Simulation summary

PBE gives cubic Au1 In1 Mg1 in No. 216 a density of 8.03 g/cm³, an E_hull (compound itself excluded from the hull) of -1 meV per atom, an E_coh per atom of 2.69 eV per atom and a D(E_F) of 0.41 per eV per atom. r²SCAN predicts that rhombohedral F6 Li3 Y1 in No. 146 (no spin) has a density of 3.46 g/cm³ and an E_coh per atom of 5.02 eV per atom. r2SCAN+rVV10 gives hexagonal C3 N4 in No. 187 a density of 2.30 g/cm³, an E_hull (compound itself excluded from the hull) of 355 meV per atom and an E_coh per atom of 5.72 eV per atom. In experiments on C3 N4 (cubic (c-C3 N4), primitive), the density is 2.62 g/cm³ (X-ray density, recovered to ambient, X-ray diffraction). r²SCAN predicts that monoclinic I1 K1 O3 in No. 8 has a density of 4.01 g/cm³, an E_hull (compound itself excluded from the hull) of -95 meV per atom and an E_coh per atom of 3.12 eV per atom. Experimentally, I1 K1 O3 (triclinic, P1) has a density of 3.89 g/cm³. r2SCAN+rVV10 gives tetragonal Bi1 I1 Sr1 in No. 139 a density of 6.69 g/cm³, an E_hull (compound itself excluded from the hull) of -37 meV per atom, an E_coh per atom of 3.35 eV per atom and a D(E_F) of 0.18 per eV per atom. r²SCAN predicts that orthorhombic Ag1 N1 O2 in No. 44 has a density of 4.76 g/cm³, an E_hull (compound itself excluded from the hull) of 102 meV per atom and an E_coh per atom of 3.49 eV per atom. Experiment gives Ag1 N1 O2 (Imm2) a density of 4.453 g/cm³. r2SCAN+rVV10 predicts that orthorhombic Bi1 O4 Rb3 in No. 31 has a density of 4.36 g/cm³, an E_hull (compound itself excluded from the hull) of 70 meV per atom and an E_coh per atom of 3.44 eV per atom. r2SCAN+rVV10 predicts that hexagonal Ba1 Na1 P1 in No. 194 has a density of 3.77 g/cm³, an E_hull (compound itself excluded from the hull) of 53 meV per atom and an E_coh per atom of 3.25 eV per atom. r²SCAN gives trigonal Cu1 Ge1 H1 La1 in No. 164 a density of 6.78 g/cm³, an E_hull (compound itself excluded from the hull) of 34 meV per atom, an E_coh per atom of 4.15 eV per atom and a D(E_F) of 0.47 per eV per atom. r²SCAN predicts that trigonal Al2 Li6 Sc1 in No. 164 has a density of 1.51 g/cm³, an E_hull (compound itself excluded from the hull) of 62 meV per atom, an E_coh per atom of 2.41 eV per atom and a D(E_F) of 0.26 per eV per atom. r²SCAN gives rhombohedral K2 O3 Pb2 in No. 155 a density of 5.68 g/cm³ and an E_coh per atom of 3.65 eV per atom. When K2 O3 Pb2 (cubic, I213) is measured, the density is 5.98 g/cm³. r2SCAN+rVV10 gives monoclinic B1 K1 Na2 P2 in No. 12 a density of 1.74 g/cm³, an E_hull (compound itself excluded from the hull) of 30 meV per atom and an E_coh per atom of 3.23 eV per atom.